Simulation summary

Compound	Case	Theory	Remark	Result
gaseous AlFBr2	name: dibromofluoroaluminium	binary-encounter-Bethe (BEB) theory on G0W0 levels//ωB97X-D3(BJ)	not checked against measurements	total electron-impact ionization cross section at 12 eV 0.131 Å²; total electron-impact ionization cross section at 15 eV 1.76 Å²; total electron-impact ionization cross section at 20 eV 4.64 Å²; total electron-impact ionization cross section at 30 eV 8.32 Å²; total electron-impact ionization cross section at 50 eV 11.0 Å²; total electron-impact ionization cross section at 70 eV 11.4 Å²
gaseous SiH3(CH2tBu)	name: (neopentyl)silane	binary-encounter-Bethe (BEB) theory on G0W0 levels//ωB97X-D3(BJ)	not checked against measurements	total electron-impact ionization cross section at 12 eV 0.219 Å²; total electron-impact ionization cross section at 15 eV 2.25 Å²; total electron-impact ionization cross section at 20 eV 6.84 Å²; total electron-impact ionization cross section at 30 eV 13.4 Å²; total electron-impact ionization cross section at 50 eV 18.3 Å²; total electron-impact ionization cross section at 70 eV 19.1 Å²
gaseous POF2	name: difluorooxophosphorus	binary-encounter-Bethe (BEB) theory on G0W0 levels//ωB97X-D3(BJ)	not checked against measurements	total electron-impact ionization cross section at 12 eV 0.0140 Å²; total electron-impact ionization cross section at 15 eV 0.239 Å²; total electron-impact ionization cross section at 20 eV 1.08 Å²; total electron-impact ionization cross section at 30 eV 3.02 Å²; total electron-impact ionization cross section at 50 eV 5.10 Å²; total electron-impact ionization cross section at 70 eV 5.93 Å²
gaseous Mo(vinyl)F5	name: pentafluoro(vinyl)molybdenum	binary-encounter-Bethe (BEB) theory on G0W0 levels//ωB97X-D3(BJ)	not checked against measurements	total electron-impact ionization cross section at 12 eV 0.0541 Å²; total electron-impact ionization cross section at 15 eV 0.591 Å²; total electron-impact ionization cross section at 20 eV 2.99 Å²; total electron-impact ionization cross section at 30 eV 7.64 Å²; total electron-impact ionization cross section at 50 eV 12.3 Å²; total electron-impact ionization cross section at 70 eV 14.1 Å²
gaseous AlCl2(dmae)	name: dichloro(2-dimethylaminoethoxo)aluminium	binary-encounter-Bethe (BEB) theory on G0W0 levels//ωB97X-D3(BJ)	not checked against measurements	total electron-impact ionization cross section at 12 eV 0.482 Å²; total electron-impact ionization cross section at 15 eV 2.94 Å²; total electron-impact ionization cross section at 20 eV 8.22 Å²; total electron-impact ionization cross section at 30 eV 16.1 Å²; total electron-impact ionization cross section at 50 eV 22.6 Å²; total electron-impact ionization cross section at 70 eV 24.0 Å²
gaseous TiCl3(hfac)	name: trichloro(hexafluoroacetylacetonato)titanium	binary-encounter-Bethe (BEB) theory on G0W0 levels//ωB97X-D3(BJ)	not checked against measurements	total electron-impact ionization cross section at 12 eV 0.244 Å²; total electron-impact ionization cross section at 15 eV 2.57 Å²; total electron-impact ionization cross section at 20 eV 7.86 Å²; total electron-impact ionization cross section at 30 eV 17.2 Å²; total electron-impact ionization cross section at 50 eV 26.5 Å²; total electron-impact ionization cross section at 70 eV 29.6 Å²
gaseous SnF4(PMe3)	name: tetrafluoro(trimethylphosphine)tin	binary-encounter-Bethe (BEB) theory on G0W0 levels//ωB97X-D3(BJ)	not checked against measurements	total electron-impact ionization cross section at 12 eV 0.0866 Å²; total electron-impact ionization cross section at 15 eV 0.798 Å²; total electron-impact ionization cross section at 20 eV 4.64 Å²; total electron-impact ionization cross section at 30 eV 11.2 Å²; total electron-impact ionization cross section at 50 eV 17.3 Å²; total electron-impact ionization cross section at 70 eV 19.3 Å²
gaseous GeCl(OH)	name: chloro(hydroxo)germanium	binary-encounter-Bethe (BEB) theory on G0W0 levels//ωB97X-D3(BJ)	not checked against measurements	total electron-impact ionization cross section at 12 eV 0.226 Å²; total electron-impact ionization cross section at 15 eV 1.43 Å²; total electron-impact ionization cross section at 20 eV 3.48 Å²; total electron-impact ionization cross section at 30 eV 6.24 Å²; total electron-impact ionization cross section at 50 eV 8.40 Å²; total electron-impact ionization cross section at 70 eV 8.78 Å²
gaseous MoO2Cl(NH2)	name: amidochlorodioxomolybdenum	binary-encounter-Bethe (BEB) theory on G0W0 levels//ωB97X-D3(BJ)	not checked against measurements	total electron-impact ionization cross section at 12 eV 0.105 Å²; total electron-impact ionization cross section at 15 eV 1.36 Å²; total electron-impact ionization cross section at 20 eV 4.25 Å²; total electron-impact ionization cross section at 30 eV 8.35 Å²; total electron-impact ionization cross section at 50 eV 12.0 Å²; total electron-impact ionization cross section at 70 eV 13.1 Å²
gaseous SeOBr2	name: dibromooxoselenium	binary-encounter-Bethe (BEB) theory on G0W0 levels//ωB97X-D3(BJ)	not checked against measurements	total electron-impact ionization cross section at 12 eV 0.460 Å²; total electron-impact ionization cross section at 15 eV 2.40 Å²; total electron-impact ionization cross section at 20 eV 5.67 Å²; total electron-impact ionization cross section at 30 eV 9.83 Å²; total electron-impact ionization cross section at 50 eV 13.0 Å²; total electron-impact ionization cross section at 70 eV 13.5 Å²
gaseous OsO2	name: osmium dioxide	binary-encounter-Bethe (BEB) theory on Hartree-Fock orbitals with an ωB97M-V threshold	not checked against measurements	total electron-impact ionization cross section at 12 eV 0.153 Å²; total electron-impact ionization cross section at 15 eV 0.667 Å²
gaseous FeCl2	name: iron dichloride	binary-encounter-Bethe (BEB) theory on Hartree-Fock orbitals with an ωB97M-V threshold	not checked against measurements	total electron-impact ionization cross section at 12 eV 0.0229 Å²; total electron-impact ionization cross section at 15 eV 1.17 Å²